First-principles data

We ran r²SCAN+rVV10 and r²SCAN on ordered Cd0.25Zn0.75Se (Amm2, orthorhombic) and found that its largest longitudinal e is 0.12 C/m², its largest longitudinal d is 1.8 pC/N, its largest shear d is 3.3 pC/N, its size of hydrostatic d is 0.1 pC/N, its largest longitudinal g is 20.6 mV m/N and its largest thickness coupling k2 is 0.2 %.
When D022 TaGa3 is calculated with r²SCAN with spin–orbit coupling (remark: The undoped crystal's own electrons and holes change the coefficient by 10 μV/K or more up to 10²¹ per cm³ at 300 K, up to 10²¹ at 600 K and up to 10²¹ at 900 K, and the second set's often at heavier doping and lower temperature too. Those values, of which some even have their sign reversed, hang on the overlap, and on giving electrons and holes the same relaxation time. HSE06 gives these bands no gap), the undoped conductivity over relaxation time (a, 300 K) is 89 ×10¹⁸ per Ω m s, the undoped conductivity over relaxation time (a, 600 K) is 100 ×10¹⁸ per Ω m s, the undoped conductivity over relaxation time (a, 900 K) is 110 ×10¹⁸ per Ω m s, the undoped conductivity over relaxation time (c, 300 K) is 66 ×10¹⁸ per Ω m s, the undoped conductivity over relaxation time (c, 600 K) is 73 ×10¹⁸ per Ω m s and the undoped conductivity over relaxation time (c, 900 K) is 85 ×10¹⁸ per Ω m s.